Calculated properties

trigonal ZnSiN2 [P3m1, No. 156] by DFT (PBEsol) → hole mass (harmonic mean over directions) 0.619 m_e, shear modulus (Hill average) 94.31 GPa, Young's modulus (Hill average) 241.6 GPa, elastic constant C11 319.3 GPa, elastic constant C12 125.3 GPa
orthorhombic WO2F2 [Pmc21, No. 26], -2% isotropic strain within the (100) plane by DFT (LDA) → hole mass (harmonic mean over directions) 1.522 m_e, energy relative to the unstrained cell 13.16 meV/atom, mean in-plane stress, positive in tension -6.341 GPa
hexagonal ordered Ge1.5Si1.5N4 [P-6, No. 174] by DFT (PBEsol) (remark: doubtful) → hole mass (harmonic mean over directions) 4.445 m_e
Al4PAs3 [Pmm2], +0.75% biaxial strain in the (001) plane by DFT (r2SCAN) → hole mass (harmonic mean over directions) 0.289 m_e, energy relative to the unstrained cell 0.957 meV/atom, mean in-plane stress, positive in tension 0.917 GPa
tetragonal Al2LuScO6 [I-42m, No. 121] by DFT (PBEsol) → hole mass (harmonic mean over directions) 1.113 m_e
rhombohedral AlInO3 [R-3, No. 148] by DFT (PBE) → hole mass (harmonic mean over directions) 1.944 m_e
orthorhombic Na2SiO3 [Cmc21, No. 36] by GLLB-SC (remark: doubtful) → hole mass (harmonic mean over directions) 3.491 m_e
rhombohedral CuLaPCl [R3m, No. 160] by revPBE → hole mass (harmonic mean over directions) 1.602 m_e
rhombohedral ordered ZnGa0.5Al1.5O4 [R-3m, No. 166] by DFT (PBEsol) (remark: doubtful) → hole mass (harmonic mean over directions) 0.821 m_e
NaLiTaNbO6 [C2], +2% biaxial strain in the (100) plane by DFT (PBE) (remark: doubtful) → hole mass (harmonic mean over directions) 2.371 m_e
monoclinic ordered Sn0.5Si0.5O2 [P2, No. 3], +0.75% [010] uniaxial strain by DFT (PBE) (remark: doubtful) → hole mass (harmonic mean over directions) 5.611 m_e
trigonal HfSSe [P3m1, No. 156] by PBE+D3(BJ) → hole mass (harmonic mean over directions) 0.289 m_e, shear modulus (Hill average) 27.35 GPa, Young's modulus (Hill average) 66.21 GPa, elastic constant C11 131.8 GPa, elastic constant C12 25.45 GPa
orthorhombic ordered Ga0.5Al0.5Sb [Pmc21, No. 26] by DFT (PBEsol) → hole mass (harmonic mean over directions) 0.080 m_e
trigonal Mg4As2O9 [P-3c1, No. 165] by PBE+D4 (remark: doubtful) → hole mass (harmonic mean over directions) 2.696 m_e
GeSc4Te7 [P-3m1] by rVV10 → hole mass (harmonic mean over directions) 0.402 m_e, shear modulus (Hill average) 18.95 GPa, Young's modulus (Hill average) 47.69 GPa, elastic constant C11 71.68 GPa, elastic constant C12 19.76 GPa
33R-SiC [R3m, No. 160], +0.8% [0001] uniaxial strain by DFT (r2SCAN) → hole mass (harmonic mean over directions) 0.683 m_e, energy relative to the unstrained cell 1.158 meV/atom, uniaxial stress, positive in tension 4.467 GPa; vs expt.: unstrained SiC (6H, P63mc): hole mass 1 m_e (single overall value)